DFT results

KAg2AsCl6 in R-3 / PET-MAD-S 1.6 (machine-learned potential) / V/N 28.8 Å³/atom
orthorhombic Tl$_{3}$NbP$_{2}$Cl$_{2}$ in Fmm2 / r2SCAN+rVV10 / V/N 29.1 Å³/atom
tetragonal CaZn in P4/mmm / vdW-DF3-opt2 / electronic DOS in a window of about ±0.4 eV centered on the Fermi energy 0.701 states/eV per atom
trigonal V$_{5}$S$_{2}$Se$_{4}$Te$_{4}$ in P3m1, lattice fixed to that of Sn$_{5}$S$_{2}$Se$_{4}$Te$_{4}$ / PBEsol+DMFT / maximum long-time d-shell magnetic moment in the paramagnetic phase 1.868 Bohr magnetons / largest instantaneous d-electron local moment 2.364 Bohr magnetons / effective mass enhancement 2.846
rhombohedral TiSn$_{3}$S$_{6}$Se$_{2}$ in R-3m / PET-OMAD-S (machine-learned potential) / lowest Γ-point phonon frequency excluding acoustic modes (imaginary reported as negative) 49.99 cm-1
TaPt2Ni in Pmmn / HSE / electronic DOS in a window of about ±0.2 eV centered on the Fermi energy 0.343 states/eV per atom / Voigt–Reuss–Hill shear modulus 99.10 GPa / modulus of elasticity (Hill average) 265.3 GPa / VRH Poisson's ratio 0.339 / longitudinal sound velocity v$_{l}$ (polycrystalline) 4.725 km s⁻¹ / v$_{t}$ (polycrystal) 2.334 km s⁻¹
rhombohedral antimony(III) telluride in R-3c, +2% strain along [1-100], no Poisson relaxation / TM / E$_{strained}$ − E$_{unstrained}$ 1.005 meV atom⁻¹ / uniaxial stress (tension positive) 0.535 GPa
akimotoite (magnesium metasilicate) in R-3, biaxially strained by +1.5% in the (11-20) plane / PET-OMAD-S+D3(BJ) (machine-learned potential) / E$_{strained}$ − E$_{unstrained}$ 4.927 meV atom⁻¹ / half-trace of the in-plane stress tensor (compression negative) 5.886 GPa
tetragonal Mo$_{5}$Cr$_{3}$ in P4/mmm / GGA-PBEsol / V/N 13.8 Å³/atom
triclinic PbTaNbO$_{6}$ in P-1, ordered, space group P-1, 33% unlike pairs / sX-LDA / calculated band gap E$_{g}$ 3.77 eV
triclinic Li$_{4}$Ga$_{2}$Al$_{2}$Se$_{3}$S$_{5}$ in P1 / GGA-PBEsol / density ρ 3.043 g/cm3 / average nearest-neighbour interatomic distance 2.337 Å / unit-cell edge length a 6.559 Å / unit-cell edge length b 6.588 Å / c-axis lattice parameter 8.066 Å / average Ga-site bond length (4 nearest neighbors) 2.347 Å
SrGeBr6 in R-3m / PET-MAD-S 1.6 (machine-learned potential) / V/N 36.6 Å³/atom
InCuPbS3 in Ama2 / GGA-PBEsol / calculated band gap E$_{g}$ 0.40 eV
hexagonal MnNi$_{6}$Zn in P-6m2 / r²SCAN / net magnetic moment μ 0.89 Bohr magnetons per atom
trigonal Ru$_{3}$Co$_{4}$Sn$_{2}$ in P-3m1, lattice fixed to that of Fe$_{3}$Co$_{4}$Sn$_{2}$ / GGA-PBEsol / average nearest-neighbour interatomic distance 2.407 Å / average Ru-site bond length (14 nearest neighbors) 2.738 Å
CePtPO in P4/nmm, at 8 GPa / SCAN+rVV10 / electronic DOS in a window of about ±0.2 eV centered on the Fermi energy 0.837 states/eV per atom
monoclinic Ag$_{2}$HgSiS$_{3}$Se in Cm / r²SCAN / reciprocal of the direction-averaged inverse hole effective mass 0.959 m_0 / Voigt–Reuss–Hill shear modulus 15.63 GPa / modulus of elasticity (Hill average) 42.69 GPa / VRH Poisson's ratio 0.366 / longitudinal sound velocity v$_{l}$ (polycrystalline) 3.644 km s⁻¹
cubic PbTiSe$_{3}$ in Pm-3m / TASK / optical reflectivity at a wavelength of 589 nm 56.69 % / refractive index n (λ = 589 nm) 2.841 / optical extinction coefficient at a wavelength of 589 nm 3.389 / refractive index n (λ = 193 nm) 0.912 / optical extinction coefficient at a wavelength of 193 nm 1.647
monoclinic CsKPH$_{5}$ in Cm / SCAN / reciprocal of the direction-averaged inverse hole effective mass 1.658 m_0
tetragonal perovskite SZO, P = 12 GPa / GGA-PBEsol / calculated band gap E$_{g}$ 3.82 eV
tetragonal NbRu$_{5}$CoAl$_{5}$ in I-4m2, P = 6 GPa / rev-vdW-DF2 / electronic DOS in a window of about ±0.4 eV centered on the Fermi energy 0.561 states/eV per atom
rhombohedral Ti$_{4}$Co$_{8}$Sn$_{3}$Si in R-3m / GGA-PBEsol (remark: doubtful: the average over energy may be far from the value at the Fermi level itself, and can even change the other way) / spin polarization P close to the Fermi level -7.75 %
Ge2BiSb3Te8 in Pm / r2SCAN+rVV10 / V/N 31.6 Å³/atom
orthorhombic SrCo$_{2}$Ga$_{5}$ in Immm / r²SCAN (remark: without LO-TO splitting) / maximum zone-center phonon frequency (no LO-TO splitting) 337 cm-1